Calculated properties

According to r2SCAN, YScZnAl (space group F4̄3m, cubic) has a color coordinate L* of 79, a CIE a* of 1, a yellowness (b*) of 3 and a colour coordinate C* (CIELAB) of 4.

At the r2SCAN level, Pt₃AgB (space group C2/m, monoclinic) shows an imaginary part of the interband dielectric function at 3 eV of 9.0 and an imaginary part of the interband dielectric function at 5 eV of 7.1.

According to r2SCAN, K₅(CN₂)₃ (space group Im3̄m, cubic) has a reflectance at a wavelength of 450 nm of 7 %, a reflectance at a wavelength of 550 nm of 6 %, a reflectance at a wavelength of 633 nm of 5 % and a reflectance at a wavelength of 650 nm of 5 %.

At the HSE06 level, PdRhIrO6 (space group P-31c) shows a computed band gap in one spin channel of 1.53 eV.

At the r2SCAN level, Y₃Pt₇Ge₂ (space group Cmmm, orthorhombic) shows an unscreened Drude plasma frequency ħω_p of 3.45 eV, an unscreened plasma energy (minimum over polarisation directions) of 2.80 eV, a position of the lowest plasmon resonance of 13.80 eV, a plasmonic quality factor −ε_1/ε_2 at 633 nm of 0.02, a total solar absorptance of an opaque surface of 44 % and a VLT (10 nm film) of 26 %.

According to r2SCAN, VCr₂ (space group Cmcm, orthorhombic) has a density of states at the Fermi level of 0.68 per eV per atom.

According to r2SCAN, AgCrZrS₄ (space group Imma, orthorhombic) has a stiffness matrix element C44 of 30.2 GPa, a stiffness matrix element C55 of 34.6 GPa and a stiffness matrix element C66 of 17.5 GPa.

At the r2SCAN+rVV10 level, Cr₂SeSCl₂ (space group Pmm2, orthorhombic) shows a μ_Se of -0.14 Bohr magnetons and a μ_S of -0.13 Bohr magnetons.

At the r2SCAN level, BaPdAsO6 (space group P312) shows an imaginary part of the interband dielectric function at 3 eV of 3.8 and an imaginary part of the interband dielectric function at 5 eV of 2.6.

At the r2SCAN level, UNi₂As₂ (space group P4/nmm, tetragonal) shows an E_form of -0.68 eV atom⁻¹.

According to r2SCAN+rVV10, CsKAl₂Cl₈ (space group R3̄, rhombohedral) has a conduction-band effective mass parallel to the ab plane of 0.44 m_e and an electron effective mass along c of 0.46 m_e.

At the r2SCAN level, KPtTeO₆ (space group P312, trigonal) shows a V_zz(K) of -2.48 ×10²¹ V/m², a (V_xx − V_yy)/V_zz at the K site of 0.14, a K quadrupolar coupling constant C_Q (absolute value) of 3.62 MHz, a highest zero-field quadrupole resonance frequency of the K nuclei of 1.81 MHz, a V_zz(Te) of 10.9 ×10²¹ V/m² and a (V_xx − V_yy)/V_zz at the Te site of 0.23.

According to r2SCAN, NbSb₂ (space group I4/mcm, tetragonal) has a Fermi-level DOS including spin-orbit effects of 0.63 per eV per atom.

At the r2SCAN level, Ta₆NbMo₂ (space group C2/m, monoclinic) shows a Mo quadrupolar coupling constant C_Q (absolute value) of 1.43 MHz and a highest zero-field quadrupole resonance frequency of the Mo nuclei of 0.424 MHz.

According to r2SCAN, Ag2NiTi2Se6 (space group P-31m) has a V_zz(Ag) of -1.63 ×10²¹ V/m², a (V_xx − V_yy)/V_zz at the Ag site of 0.00, a V_zz(Ni) of -0.78 ×10²¹ V/m², a (V_xx − V_yy)/V_zz at the Ni site of 0.00, a Ni quadrupolar coupling constant C_Q (absolute value) of 3.06 MHz and a highest zero-field quadrupole resonance frequency of the Ni nuclei of 1.53 MHz.

At the r2SCAN with spin–orbit coupling level, NiPd₄Ag₂ (space group Cmmm, orthorhombic) shows a magnetocrystalline anisotropy constant of 0.028 MJ/m³, an anisotropy energy E_ani of 0.019 meV per magnetic atom and a spin-only saturation magnetization μ₀M_s of 0.19 T.

According to HSE06, LiSr₂GeH (space group P2₁/m, monoclinic) has a computed band gap E_g of 1.08 eV.

According to r2SCAN, Cs2HfMo3O12 (space group C2/c) has an energy above the ground-state hull of 0.0 meV atom⁻¹, a cohesive energy E_c of 5.75 eV atom⁻¹, a theoretical density of 4.34 g/cm³ and a formation enthalpy with spin-orbit coupling of -2.491 eV atom⁻¹.

According to r2SCAN+U, Sr2NiO3F (space group I4mm) has a transport spin polarisation of 100 %.

According to HSE06, AgSH (space group Aem2, orthorhombic) has a computed lowest direct bandgap of 2.78 eV and a computed E_g (with SOC) of 2.37 eV.

At the r2SCAN level, V₁₂PtSn₃ (space group Pmmm, orthorhombic) shows a mean Bader effective charge Q_B of V of 0.50 e, a mean Bader effective charge Q_B of Pt of -2.26 e and a mean Bader effective charge Q_B of Sn of -1.25 e.

According to r2SCAN, Zr₂NiSb (space group P2₁/m, monoclinic) has a maximum ρλ over the transport axes of 47.4 ×10⁻¹⁶ Ω m².

At the r2SCAN+U level, Cu3Fe(PO4)4 (space group Pm) shows a computed lowest direct bandgap of 0.05 eV.

According to r2SCAN+rVV10, Cd₂Cl₃F (space group C2/m, monoclinic) has a cell volume per atom of 24.2 Å³/atom.